Calculations on wurtzite GaN with 33.3% Yb on the cation sublattice (stress-free, one quasi-random Ga32Yb16N48 cell, uniform polarization reversal through the layered hexagonal structure) with r2SCAN+rVV10 (remark: 4f levels left out) yield a transition-state volume per cation of 25.21 Å^3, a c/a ratio at the saddle point of 1.341 and a calculated VBM–CBM gap (at the transition state) of 1.52 eV.
With r2SCAN+rVV10, we obtain for wurtzite Al0.67Sc0.33N with B on 16.7% of the cation sites ((0001) film at -2% biaxial strain, one quasi-random Al24Sc16B8N48 cell, lowest unconstrained path found for polarization reversal in 48 formula units) a transition-state volume per cation of 21.53 Å^3, a c/a ratio at the saddle point of 1.585 and a calculated VBM–CBM gap (at the transition state) of 2.53 eV.
With r2SCAN+rVV10, we obtain for polar orthorhombic ZrO2 with Ge substituting for 6.25% of the cations (clamped to the polar phase's (001) plane at +3% biaxial strain, in its own lowest orientation, one quasi-random Zr30Ge2O64 cell) a cell volume normalized per cation site of 35.10 Å^3 and an average in-plane stress (positive = tensile, negative = compressive) of 6.8 GPa.
With r2SCAN+rVV10, we obtain for antipolar orthorhombic (Pbca) ZrO2 with Gd on 12.5% of the cation sites and compensating vacancies on 3.12% of the O sites (stress-free, one quasi-random Zr28Gd4O62 cell) a cell volume normalized per cation site of 34.66 Å^3.
With r2SCAN+rVV10, we obtain for polar orthorhombic ZrO2 whose cation sites are 6.25% Al and 3.12% Ge, with 1.56% of the O sites vacant to compensate (stress-free, one quasi-random Zr29Al2GeO63 cell, uniform polarization reversal with oxygen crossing the cation planes, through Pbcm) (remark: the polar phase is strongly distorted) a transition-state volume per cation of 32.62 Å^3 and a calculated VBM–CBM gap (at the transition state) of 3.68 eV.
With r2SCAN+rVV10, we obtain for monoclinic ZrO2 (P21/c) (clamped to the polar phase's (111) plane at +2% biaxial strain, in its own lowest orientation) a cell volume normalized per cation site of 33.93 Å^3 and an average in-plane stress (positive = tensile, negative = compressive) of -1.8 GPa.
With r2SCAN+rVV10, we obtain for ferroelectric ZrO2 (space group Pca2_1) with yttrium on 12.5% of the cation sites filling contiguous a-normal cation layers in succession and compensated by vacancies on 3.12% of the oxygen sites (stress-free, Zr28Y4O62 cell, uniform polarization reversal with oxygen crossing the cation planes, through Pbcm) (remark: the polar phase is strongly distorted; includes an atom's hop to another site) a transition-state volume per cation of 33.94 Å^3 and a calculated VBM–CBM gap (at the transition state) of 3.86 eV.
With r2SCAN+rVV10, we obtain for La,Ce-codoped t-Hf0.5Zr0.5O2 (P42/nmc) with 12.5% La and 6.25% Ce on the cation sublattice and 3.12% of O sites vacant for charge compensation (stress-free, one quasi-random Hf13Zr13La4Ce2O62 cell) (remark: the tetragonal cell is distorted, and is tetragonal only on average) a cell volume normalized per cation site of 34.98 Å^3.
Calculations on non-polar orthorhombic (Pbcn) HfO2 with N on 9.38% of the anion sites and compensating vacancies on 4.69% of the O sites (stress-free, Hf32O55N6 cell) with r2SCAN+rVV10 yield a cell volume normalized per cation site of 36.66 Å^3.
With r2SCAN+rVV10, we obtain for the polar Pca2₁ phase of HfO2 with 6.25 cat.% Y and compensating vacancies on 1.56% of O sites (stress-free, one quasi-random Hf30Y2O63 cell) a cell volume normalized per cation site of 33.48 Å^3 and an average anion off-centring along the polar direction, relative to the fluorite sites of 0.271 Å.
Calculations on wurtzite Al0.67Sc0.33N with Mg on 8.33% of the cation sites and Hf on 8.33% of the cation sites (stress-free, one quasi-random Al24Sc16Hf4Mg4N48 cell, lowest unconstrained path found for polarization reversal in 48 formula units) with r2SCAN+rVV10 yield a transition-state volume per cation of 23.03 Å^3, a c/a ratio at the saddle point of 1.266 and a calculated VBM–CBM gap (at the transition state) of 1.57 eV.
With r2SCAN+rVV10, we obtain for ZB AlN containing 25% calcium and 25% hafnium (cation basis) (stress-free, one quasi-random Al24Ca12Hf12N48 cell) a cell volume normalized per cation site of 26.23 Å^3.